DFT results

compound & case & theory & remark & result \\
\hline
amorphous In-Zn oxide (In:Zn = 1:2) & O atom (bonded to 2 In and 2 Zn at 1.91 to 2.46 Å), defect-free, quenched sample 4 & HSE06 on r2SCAN geometries & such values missed their lab check; a learned potential made the glass & quadrupole coupling C_Q of ¹⁷O 4.04 MHz \\
amorphous In-Ga mixed oxide with a molar In-to-Ga ratio of 2:1 & O atom (neighbours Ga at 1.88 Å (which has 5 O), In at 2.07 Å (5 O), In at 2.22 Å (6 O); 3.53 Å from the defect) at an O vacancy (charge +2; the missing O was bonded to 2 In and 1 Ga; nearest metals Ga at 2.6 Å, In at 2.6 Å, In at 2.8 Å, In at 3.2 Å and In at 3.4 Å) & r2SCAN meta-GGA & such values missed their lab check; a learned potential made the glass; includes a lasting rearrangement of the glass & quadrupole coupling C_Q of ¹⁷O 4.76 MHz; field-gradient asymmetry η 0.51 \\
amorphous In-Ga-Zn-O (In:Ga:Zn = 2:1:3) & O atom (bonded to 1 Ga and 3 Zn; 3.24 Å from the defect) at an O vacancy holding one H (charge -1; as H on metal; the missing O was bonded to 3 In; nearest metals In at 2.1 Å, In at 2.6 Å, In at 2.6 Å, Ga at 2.6 Å and Ga at 3.1 Å) & HSE06 on r2SCAN geometries & such values missed their lab check; a learned potential made the glass; the structure isn't a minimum in HSE06; it may ionize in a larger cell; metals trap two of the electrons, and in HSE06 such forms are almost never as stable as charge +1 & quadrupole coupling C_Q of ¹⁷O -1.30 MHz \\
amorphous In-Ga mixed oxide with a molar In-to-Ga ratio of 1:2 & O atom (bonded to 2 In and 2 Ga; 3.68 Å from the defect) at interstitial H (charge +1; as a hydroxyl; nearest metals Ga at 2.4 Å, In at 2.6 Å, Ga at 3.1 Å, Ga at 3.2 Å and In at 3.2 Å) & HSE06 on r2SCAN geometries & such values missed their lab check; a learned potential made the glass; includes a lasting rearrangement of the glass & quadrupole coupling C_Q of ¹⁷O -2.42 MHz \\
amorphous In-Zn oxide (In:Zn = 2:1) & O atom (bonded to 3 In and 1 Zn; 2.87 Å from the defect) at interstitial H (charge +1; as a hydroxyl; nearest metals Zn at 2.4 Å, Zn at 2.5 Å, Zn at 2.5 Å, In at 2.8 Å and Zn at 2.9 Å) & r2SCAN meta-GGA & such values missed their lab check; a learned potential made the glass & quadrupole coupling C_Q of ¹⁷O -1.85 MHz; field-gradient asymmetry η 0.64 \\
amorphous In-Ga mixed oxide with a molar In-to-Ga ratio of 1:5 & O atom (bonded to 1 In and 2 Ga; 3.58 Å from the defect) at interstitial H (charge -1; as H on metal; nearest metals Ga at 1.9 Å, In at 1.9 Å, Ga at 3.0 Å, Ga at 3.2 Å and Ga at 3.5 Å) & r2SCAN meta-GGA & such values missed their lab check; a learned potential made the glass; usually not the lowest form at this charge & quadrupole coupling C_Q of ¹⁷O 5.11 MHz; field-gradient asymmetry η 0.59 \\
amorphous In-Ga-Zn oxide (In:Ga:Zn = 3:1:1) & O atom (bonded to 2 In and 1 Ga at 1.92 to 2.17 Å), defect-free, quenched sample 5 & r2SCAN meta-GGA & such values missed their lab check; a learned potential made the glass & quadrupole coupling C_Q of ¹⁷O 5.98 MHz; field-gradient asymmetry η 0.52 \\
amorphous In-Ga-Zn-O (In:Ga:Zn = 4:1:1) & O atom (bonded to 3 In and 1 Ga; 3.29 Å from the defect) at an O vacancy holding one H (charge +1; as H on metal; the missing O was bonded to 2 In, 1 Ga and 1 Zn; nearest metals Ga at 1.9 Å, In at 2.3 Å, Zn at 2.5 Å, In at 2.7 Å and In at 3.9 Å) & HSE06 on r2SCAN geometries & such values missed their lab check; a learned potential made the glass & quadrupole coupling C_Q of ¹⁷O 2.91 MHz \\
amorphous In-Ga-Zn oxide (In:Ga:Zn = 1:2:1) & O atom (bonded to 3 Ga; 3.53 Å from the defect) at interstitial H (charge +1; as a hydroxyl; nearest metals Ga at 2.3 Å, Ga at 2.4 Å, In at 2.8 Å, Ga at 2.9 Å and In at 3.0 Å) & r2SCAN meta-GGA & such values missed their lab check; a learned potential made the glass; includes a lasting rearrangement of the glass & quadrupole coupling C_Q of ¹⁷O 5.73 MHz; field-gradient asymmetry η 0.60 \\
amorphous In-Ga-Zn-O (In:Ga:Zn = 1:3:6) & O atom (bonded to 1 Ga and 3 Zn; 3.21 Å from the defect) at an O vacancy holding one H (charge -1; as H on metal; the missing O was bonded to 1 In, 1 Ga and 2 Zn; nearest metals Zn at 1.9 Å, Zn at 2.0 Å, Ga at 2.0 Å, In at 2.2 Å and Zn at 2.8 Å) & r2SCAN meta-GGA & such values missed their lab check; a learned potential made the glass; it may ionize in a larger cell; metals trap two of the electrons, and in HSE06 such forms are almost never as stable as charge +1 & quadrupole coupling C_Q of ¹⁷O -2.81 MHz; field-gradient asymmetry η 0.07 \\
amorphous In-Ga-Zn oxide (In:Ga:Zn = 2:1:1) & O atom (bonded to 2 In, 1 Ga and 1 Zn; 2.38 Å from the defect) at an O vacancy holding one H (charge -1; as H on metal; the missing O was bonded to 1 In, 2 Ga and 1 Zn; nearest metals Ga at 1.6 Å, Ga at 1.6 Å, Zn at 2.1 Å, In at 2.1 Å and In at 3.7 Å) & LAK on r2SCAN geometries & such values missed their lab check; a learned potential made the glass; it may ionize in a larger cell; metals trap two of the electrons, and in HSE06 such forms are almost never as stable as charge +1 & quadrupole coupling C_Q of ¹⁷O -1.24 MHz \\
amorphous Ga-Zn oxide (Ga:Zn = 1:5) & O atom (bonded to 4 Zn at 1.91 to 1.99 Å), defect-free, quenched sample 5 & HSE06 on r2SCAN geometries & such values missed their lab check; a learned potential made the glass & quadrupole coupling C_Q of ¹⁷O -2.62 MHz \\
amorphous Ga-Zn mixed oxide with a molar Ga-to-Zn ratio of 2:1 & O atom (bonded to 2 Ga and 1 Zn; 2.56 Å from the defect) at an O vacancy (charge 0; the missing O was bonded to 3 Ga; nearest metals Ga at 1.4 Å, Ga at 1.9 Å, Ga at 2.7 Å, Zn at 3.2 Å and Ga at 3.5 Å) & LAK on r2SCAN geometries & such values missed their lab check; a learned potential made the glass; the sign means little, as η is near 1 & quadrupole coupling C_Q of ¹⁷O 4.43 MHz \\
amorphous In-Ga-Zn-O (In:Ga:Zn = 1:4:1) & O atom (bonded to 1 In and 3 Ga at 1.86 to 2.51 Å), quenched, defect-free, sample ID 3 & HSE06 on r2SCAN geometries & such values missed their lab check; a learned potential made the glass; the sign means little, as η is near 1 & quadrupole coupling C_Q of ¹⁷O 2.66 MHz \\
amorphous In-Ga-Zn-O (In:Ga:Zn = 1:3:2) & O atom (bonded to 2 Ga and 1 Zn at 1.85 to 2.04 Å), quenched, defect-free, sample ID 6 & HSE06 on r2SCAN geometries & such values missed their lab check; a learned potential made the glass & quadrupole coupling C_Q of ¹⁷O 5.87 MHz \\
amorphous In-Ga mixed oxide with a molar In-to-Ga ratio of 3:1 & O atom (bonded to 4 In at 2.15 to 2.44 Å), quenched, defect-free, sample ID 8 & r2SCAN meta-GGA & such values missed their lab check; a learned potential made the glass; the sign means little, as η is near 1 & quadrupole coupling C_Q of ¹⁷O 2.60 MHz; field-gradient asymmetry η 0.97 \\